DFT results

Compound  Symmetry  Functional  Result
Ca$_2$Ir$_4$CuGe$_3$  P$\bar{4}$m2, No. 115  r²SCAN  Drude plasma frequency 3.25 eV; root-mean-square Fermi velocity 4.57 ×10⁵ m/s; ρλ 21.7 ×10⁻¹⁶ Ω m²; smallest intraband plasma frequency 2.38 eV; largest principal plasma frequency 3.61 eV; ρλ product along the best axis 17.8 ×10⁻¹⁶ Ω m²
RuRhAl$_2$  Fm$\bar{3}$m, No. 225  r²SCAN  spectral position of the reflectivity minimum 670 nm; reflectance at the dip 34 %